Simulation summary

DFT-r2SCAN run on tetragonal BaFe10Ge5 (P4/m, #83) finished: total magnetic moment per atom = 1.62 Bohr magnetons per atom
DFT-r2SCAN run on TaGe (P213), (110) surface finished: surface energy per unit area = 1.84 J m-2